Simulation summary

| compound | system | functional | remark | energy of substitution [eV] |
|---|---|---|---|---|
| h-ditungsten trinitride | S_N (3-fold site), 1 out of 24 | vdW-DF-C09 | doubtful: it includes the strain energy of another functional's geometry | -1.39 |